compound	case	theory	remark	ionisation energy (mean of both faces) [eV]
free-standing HfO2 slab (parent phase: antipolar orthorhombic Pbca, orientation: (100), cation layers: 6)	orientation given for a 10.0 × 5.2 × 5.0 Å bulk cell, each surface carrying 2 adsorbed NH3 per 26 Å²	r2SCAN+rVV10	not checked against measurements; sensitive to the arrangement of H; the k-mesh can miss a band edge	4.84